First-principles data

pyridine adsorbed on fluorinated anatase TiO2(101), with 5.2 terminal F and 5.2 bridging F per nm², molecularly adsorbed at 0.86 per nm²
functional: r2SCAN+rVV10
deformation energy of the surface: 1.12 eV
deformation energy of the adsorbate: 0.02 eV
interaction energy of the deformed adsorbate and surface: -1.97 eV
nonlocal dispersion term of the adsorption energy: -0.34 eV

bare Au(111), ordered monolayer of the thiol C12H10S (R-SH → RS* + ½ H2, R = biphenyl-4-yl), 3.92 molecules per nm², 2 per cell
functional: optB88-vdW on rev-vdW-DF2 geometries
remark: not checked against measurements; noisy by about 0.05 eV; without the herringbone reconstruction
work function of the uncoated surface: 5.51 eV

gaseous CrS3, name: chromium trisulfide
functional: ωB97M-V without VV10//ωB97X-D3(BJ)
remark: not checked against measurements; spin-contaminated
mean static electronic polarizability: 17.0 Å³

gas-phase dissociation GeH2(iBu) → GeH2 + iBu
functional: r2SCAN-D4//ωB97X-D3(BJ)
remark: not checked against measurements
bond dissociation energy at 0 K: 2.08 eV